sapphire (alumina), Ga–La complex (Ga_Al–La_Al), charge +1, spin 1/2, about C1 symmetry, nucleus: Al with 6 O at 1.83 to 1.95 Å, 1.92 Å from the atom with the most spin by PBEsol on HSE06 geometries (remark: the isotropic part lacks core polarization) → isotropic ²⁷Al hyperfine coupling a -8.35 MHz, axial ²⁷Al hyperfine coupling b (A∥ = a + 2b) 1.60 MHz